First-principles data

amorphous Ir80C20, melt-quenched
functional: DFT (PBEsol)
remark: some light atoms bonded to each other; not fully relaxed; a learned potential made the glass
typical C–C NN distance: 2.94 Å
typical C-to-nearest-Ir distance: 1.98 Å
typical Ir–Ir NN distance: 2.60 Å

tantalum carbide (TaC) in Fm-3m, randomly placed C vacancies, concentration 6% on the carbon sublattice, 2.9 per 100 sites overall
functional: DFT (PBEsol)
typical nearest-neighbor distance d(C–C): 3.12 Å
typical separation of C from its nearest Ta neighbour: 2.20 Å
typical nearest-neighbor distance d(Ta–Ta): 3.09 Å

non-crystalline Rh65C35, rapidly cooled from the liquid state
functional: DFT (PBEsol)
remark: some light atoms bonded to each other; a learned potential made the glass
typical C–C NN distance: 2.93 Å
typical C-to-nearest-Rh distance: 1.96 Å
typical Rh–Rh NN distance: 2.66 Å

NiAl in Pm-3m, randomly placed interstitial C atoms, 6.1 per 100 lattice sites, begun on the site that a DFT search chose
functional: DFT (PBEsol)
remark: the interstitials may not be on their most stable site; many interstitials left their starting site; a cell changed shape, which a film might not allow; not fully relaxed
typical nearest-neighbor distance d(C–C): 3.15 Å
typical separation of C from its nearest Al neighbour: 1.93 Å
typical separation of C from its nearest Ni neighbour: 1.93 Å
typical nearest-neighbor distance d(Al–Al): 2.75 Å
typical separation of Al from its nearest Ni neighbour: 2.43 Å
typical nearest-neighbor distance d(Ni–Ni): 2.72 Å

titanium nitride (TiN) in Fm-3m, randomly placed C atoms on N sites, concentration 6% on the nitrogen sublattice, 2.9 per 100 sites overall
functional: DFT (PBEsol)
typical nearest-neighbor distance d(C–C): 4.49 Å
typical separation of C from its nearest N neighbour: 2.98 Å
typical separation of C from its nearest Ti neighbour: 2.09 Å
typical nearest-neighbor distance d(N–N): 2.97 Å
typical separation of N from its nearest Ti neighbour: 2.10 Å
typical nearest-neighbor distance d(Ti–Ti): 2.97 Å

CoSi in P213, randomly placed C atoms on Si sites, 12.0 per 100 lattice sites, or 24% of the Si sites
functional: DFT (PBEsol)
remark: many defects may have changed form on relaxing; not fully relaxed
typical nearest-neighbor distance d(C–C): 2.73 Å
typical separation of C from its nearest Si neighbour: 2.52 Å
typical separation of C from its nearest Co neighbour: 1.91 Å
typical nearest-neighbor distance d(Si–Si): 2.62 Å
typical separation of Si from its nearest Co neighbour: 2.23 Å
typical nearest-neighbor distance d(Co–Co): 2.50 Å

ruthenium (Ru) in P6_3/mmc, randomly placed interstitial C atoms, defect-to-lattice-site ratio 3.1:100
functional: DFT (PBEsol)
typical nearest-neighbor distance d(C–C): 5.07 Å
typical separation of C from its nearest Ru neighbour: 1.98 Å
typical nearest-neighbor distance d(Ru–Ru): 2.60 Å